* triclinic Ge4Zn2O4Br3Cl in P1, under 2 GPa pressure: LDA calculated VBM–CBM gap 2.05 eV
* Sc2Mn2Ga2C in C2/m, at 10 GPa: r²SCAN calculated VBM–CBM gap 0.00 eV